Calculated properties

When Hf₂Pt₃Zn₂ (C2/m, No. 12) is calculated with DFT (r2SCAN), the average volume of hafnium atoms by Bader partitioning is 12.9 Å³, the average volume of platinum atoms by Bader partitioning is 21.9 Å³ and the average volume of zinc atoms by Bader partitioning is 14.0 Å³.
When Sr₂TaIr₄Ge₃ (P-4m2, No. 115) is calculated with DFT (r2SCAN), the average volume of strontium atoms by Bader partitioning is 17.0 Å³, the average volume of tantalum atoms by Bader partitioning is 15.5 Å³, the average volume of iridium atoms by Bader partitioning is 23.7 Å³ and the average volume of germanium atoms by Bader partitioning is 16.0 Å³.
When Cs2AgNpI6 (P-3m1) is calculated with r²SCAN+U, the average volume of cesium atoms by Bader partitioning is 44.9 Å³, the average volume of silver atoms by Bader partitioning is 20.8 Å³, the average volume of neptunium atoms by Bader partitioning is 22.7 Å³ and the average volume of iodine atoms by Bader partitioning is 52.8 Å³.
When BaAu3In2 (Cmcm) is calculated with DFT (r2SCAN), the average volume of barium atoms by Bader partitioning is 28.5 Å³, the average volume of gold atoms by Bader partitioning is 27.6 Å³ and the average volume of indium atoms by Bader partitioning is 20.0 Å³.